DFT results

* amorphous SiO2 on amorphous InGaZnO4, Zn atom (bonded to 4 O at 1.92 to 2.07 Å; 2.4 Å from the defect's centre; 6.1 Å into the amorphous InGaZnO4 from the other interface) at an O vacancy with added H (charge +3; 6.3 Å into the amorphous InGaZnO4 from the interface) in a stack: HSE06 ΔSCF (remark: atoms' shifts narrowly missed their lab check; one small model of the interface; includes a wider rearrangement of the stack; an unsure alignment; atoms move off their sites; the passivant doesn't stay bonded at the defect) change in the same atom's Zn 2p binding energy on introducing the defect 1.12 eV
* amorphous In-Zn mixed oxide with a molar In-to-Zn ratio of 1:3, Zn atom (neighbours O at 2.01, 2.06, 2.10 and 2.25 Å; H at 1.63 Å; nearest metal Zn at 3.14 Å; 1.63 Å from the defect) at an O vacancy with one H 2.1 Å away (charge -1; as H on metal; the missing O was bonded to 2 In and 2 Zn; the metals nearest to the vacant site are Zn at 1.7 Å, In at 2.0 Å, Zn at 2.3 Å, In at 2.6 Å and Zn at 2.6 Å): r²SCAN ΔSCF (remark: not checked against measurements; a learned potential made the glass; it may ionize in a larger cell; metals trap two of the electrons, and in HSE06 such forms are almost never as stable as charge +1; without the cell's charged background, about 0.2 eV higher per unit of positive charge) Zn 2p BE shift vs. mean Zn BE of the defect-free film -0.20 eV
* amorphous Ga-Zn mixed oxide with a molar Ga-to-Zn ratio of 1:1, Zn atom (neighbours O at 1.95, 2.09, 2.14 and 2.46 Å; H at 1.67 Å; nearest metal Zn at 2.88 Å; 1.67 Å from the defect) at an O vacancy holding one H (charge +1; as H on metal; the missing O was bonded to 1 Ga and 2 Zn; nearest metals Zn at 1.7 Å, Zn at 2.0 Å, Ga at 2.9 Å, Ga at 3.0 Å and Ga at 3.4 Å): HSE06 ΔSCF on r²SCAN geometries (remark: not checked against measurements; a learned potential made the glass; without the cell's charged background, about 0.2 eV higher per unit of positive charge) Zn 2p BE shift vs. mean Zn BE of the defect-free film 0.54 eV
* amorphous In-Ga-Zn-O (In:Ga:Zn = 3:2:1), Zn atom (neighbours O at 1.92, 1.93, 2.02 and 2.03 Å; nearest metal Zn at 2.74 Å; 2.27 Å from the defect) at interstitial H (charge +1; as a hydroxyl; nearest metals Zn at 2.3 Å, In at 2.4 Å, In at 2.6 Å, In at 2.7 Å and In at 3.5 Å): LAK ΔSCF on r²SCAN geometries (remark: not checked against measurements; a learned potential made the glass; without the cell's charged background, about 0.2 eV higher per unit of positive charge) Zn 2p BE shift vs. mean Zn BE of the defect-free film 0.15 eV
* amorphous In-Zn oxide (In:Zn = 2:1), nearest metal to an H on metal at an O vacancy holding two H (charge 0): HSE06 ΔSCF on r²SCAN geometries (remark: not checked against measurements; a learned potential made the glass; some sites include a lasting rearrangement of the glass) Zn 2p BE shift vs. the defect-free film's Zn mean (average of 4 Zn sites) 0.17 eV, ΔE<sub>B</sub>(Zn 2p) relative to the Zn average in the defect-free film (minimum of 4 Zn sites) 0.03 eV, ΔBE(Zn 2p) relative to the Zn mean in the defect-free film (max of 4 Zn sites) 0.31 eV, intersite spread in the chemical shift of the Zn 2p photoelectron binding energy (1σ, restricted to the 4 sites where that atom is Zn) 0.12 eV
* amorphous Ga-Zn oxide (Ga:Zn = 1:5), Zn atom (with a share of the trapped electrons; neighbours O at 1.92 and 2.07 Å; nearest metal Zn at 2.42 Å; 2.49 Å from the defect) at interstitial H (charge -1; as a hydroxyl; nearest metals Zn at 2.5 Å, Zn at 2.5 Å, Zn at 2.6 Å, Zn at 2.6 Å and Zn at 2.9 Å): r²SCAN ΔSCF (remark: not checked against measurements; a learned potential made the glass; it may ionize in a larger cell; metals trap two of the electrons, and in HSE06 such forms are almost never as stable as charge +1; includes a lasting rearrangement of the glass; without the cell's charged background, about 0.2 eV higher per unit of positive charge) Zn 2p BE shift vs. mean Zn BE of the defect-free film 0.11 eV
* amorphous In-Ga-Zn-O (In:Ga:Zn = 2:1:3), Zn atom (neighbours O at 1.93, 1.96, 2.00 and 2.01 Å; nearest metal Zn at 2.77 Å; 2.16 Å from the defect) at an O vacancy (charge +2; the missing O was bonded to 2 Ga and 2 Zn; nearest metals Ga at 2.1 Å, Zn at 2.2 Å, Zn at 2.4 Å, Ga at 2.4 Å and Zn at 3.2 Å): HSE06 ΔSCF on r²SCAN geometries (remark: not checked against measurements; a learned potential made the glass; without the cell's charged background, about 0.2 eV higher per unit of positive charge) Zn 2p BE shift vs. mean Zn BE of the defect-free film 0.17 eV
* amorphous Ga-Zn mixed oxide with a molar Ga-to-Zn ratio of 2:1, Zn atom (with a share of the trapped electrons; neighbours O at 2.01, 2.01 and 2.23 Å; nearest metal Ga at 2.49 Å; 1.6 Å from the defect) at an O vacancy (charge 0; the missing O was bonded to 2 Ga and 1 Zn; nearest metals Zn at 1.6 Å, Ga at 1.7 Å, Ga at 2.4 Å, Ga at 3.1 Å and Ga at 3.2 Å): r²SCAN ΔSCF (remark: not checked against measurements; a learned potential made the glass) Zn 2p BE shift vs. mean Zn BE of the defect-free film 0.32 eV
* amorphous In-Ga-Zn-O (In:Ga:Zn = 1:3:6), Zn atom (with a share of the trapped electrons; neighbours O at 1.97, 2.08 and 2.12 Å; nearest metal In at 2.59 Å; 4.32 Å from the defect) at interstitial H (charge -1; as a hydroxyl; nearest metals Zn at 2.4 Å, Zn at 2.4 Å, Ga at 2.6 Å, In at 2.7 Å and Ga at 3.0 Å): HSE06 ΔSCF on r²SCAN geometries (remark: not checked against measurements; a learned potential made the glass; metals trap two of the electrons, and in HSE06 such forms are almost never as stable as charge +1; includes a lasting rearrangement of the glass; without the cell's charged background, about 0.2 eV higher per unit of positive charge) Zn 2p BE shift vs. mean Zn BE of the defect-free film -0.19 eV
* amorphous In-Ga-Zn oxide (In:Ga:Zn = 1:1:4), Zn atom (neighbours O at 1.97, 2.04, 2.06 and 2.37 Å; H at 1.78 Å; nearest metal Zn at 2.98 Å; 1.78 Å from the defect) at an O vacancy holding two H (charge +2; as one H on metal and a hydroxyl; the missing O was bonded to 2 In and 2 Zn; nearest metals In at 1.9 Å, Zn at 2.1 Å, Zn at 2.2 Å, Ga at 3.1 Å and In at 3.2 Å): LAK ΔSCF on r²SCAN geometries (remark: not checked against measurements; a learned potential made the glass; without the cell's charged background, about 0.2 eV higher per unit of positive charge) Zn 2p BE shift vs. mean Zn BE of the defect-free film 0.59 eV
* amorphous In-Zn mixed oxide with a molar In-to-Zn ratio of 1:1, Zn atom (with a share of the trapped electrons; neighbours O at 1.86, 1.99 and 2.01 Å; nearest metal In at 2.66 Å; 5.62 Å from the defect) at interstitial H (charge -1; as a hydroxyl; nearest metals In at 2.5 Å, In at 2.7 Å, In at 2.8 Å, In at 2.8 Å and In at 3.1 Å): HSE06 ΔSCF on r²SCAN geometries (remark: not checked against measurements; a learned potential made the glass; it may ionize in a larger cell; metals trap two of the electrons, and in HSE06 such forms are almost never as stable as charge +1; without the cell's charged background, about 0.2 eV higher per unit of positive charge) Zn 2p BE shift vs. mean Zn BE of the defect-free film -0.47 eV
* amorphous In-Ga-Zn oxide (In:Ga:Zn = 1:2:1), Zn atom (neighbours O at 1.93, 1.94, 1.95 and 1.97 Å; nearest metal Ga at 3.10 Å), defect-free, quenched sample 6: r²SCAN ΔSCF (remark: not checked against measurements; a learned potential made the glass) Zn 2p BE shift vs. mean Zn BE of the defect-free film -0.45 eV
* zinc-blende ZnSe (space group F-43m), vacancy of Se next to a vacancy of Zn, charge 0, atom: Zn with 3 Se at 2.37 to 2.39 Å, 3.0 Å from the defect: PBEsol ΔSCF on r²SCAN geometries (remark: such values missed their lab check, which had only other elements) Zn 2p BE shift vs. pristine crystal 0.60 eV
* amorphous In-Ga-Zn-O (In:Ga:Zn = 5:1:3), Zn atom (neighbours O at 1.90, 1.91, 2.02 and 2.04 Å; nearest metal Zn at 2.86 Å; 2.56 Å from the defect) at interstitial H (charge +1; as a hydroxyl; nearest metals Zn at 2.3 Å, Zn at 2.4 Å, Zn at 2.6 Å, In at 2.8 Å and Zn at 3.0 Å): HSE06 ΔSCF on r²SCAN geometries (remark: not checked against measurements; a learned potential made the glass; without the cell's charged background, about 0.2 eV higher per unit of positive charge) Zn 2p BE shift vs. mean Zn BE of the defect-free film 0.28 eV
* amorphous In-Ga-Zn-O (In:Ga:Zn = 1:1:2), Zn atom (neighbours O at 1.88, 2.06 and 2.07 Å; H at 1.61 Å; nearest metal Zn at 2.76 Å; 1.61 Å from the defect) at an O vacancy holding two H (charge 0; as two H on metals; the missing O was bonded to 1 In, 1 Ga and 2 Zn; nearest metals In at 2.1 Å, Zn at 2.1 Å, Zn at 2.1 Å, Ga at 2.5 Å and Zn at 3.4 Å): r²SCAN ΔSCF (remark: not checked against measurements; a learned potential made the glass) Zn 2p BE shift vs. mean Zn BE of the defect-free film 0.21 eV
* amorphous InGaZnO4 of low density (4.75 g/cm³), Zn atom (neighbours O at 1.86, 1.93, 2.05 and 2.08 Å; nearest metal In at 2.84 Å; 2.71 Å from the defect) at an O vacancy (charge +2; the missing O was bonded to 2 Ga and 2 Zn; nearest metals Ga at 1.7 Å, Zn at 2.1 Å, Ga at 2.5 Å, Zn at 2.7 Å and Ga at 3.1 Å): LAK ΔSCF on r²SCAN geometries (remark: not checked against measurements; a learned potential made the glass; includes a lasting rearrangement of the glass; without the cell's charged background, about 0.2 eV higher per unit of positive charge) Zn 2p BE shift vs. mean Zn BE of the defect-free film 0.28 eV